Calculated properties

cubic Cs2RbLuCl6 [No. 225] by r2SCAN+rVV10 => ΔE(VB1–VB2) 0.00 eV
monoclinic C14H20N2S2 [No. 14] by r2SCAN+rVV10 => ΔE(VB1–VB2) 0.00 eV
cubic tungsten trioxide [No. 204] by r2SCAN => ΔE(VB1–VB2) 0.00 eV
Cs2LiInAs2 [Ibam] by r2SCAN+rVV10 => ΔE(VB1–VB2) 0.09 eV